PBEsol+SOC predicts that the Zr-Ti-Ir compound Zr3Ti3Ir2 [R32] (remark: doubtful: it includes the strain energy of another functional's geometry) has a formation energy of -0.49 eV/atom.
DFT (PBEsol) predicts that NaCuCdS2 (sodium copper cadmium sulfide) [P3m1] (at 4.5 GPa) has a mean electron effective mass of 0.13 m_e.
PET-OMAD-S+D3(BJ) (machine-learned potential) predicts that C3Br5AuClN [P21/m] has a lowest optical phonon at the zone centre (negative if imaginary) of 18.60 cm⁻¹.
r2SCAN meta-GGA predicts that Hg4SSe3 [C2/m] (remark: doubtful) has a formation energy of -0.08 eV/atom.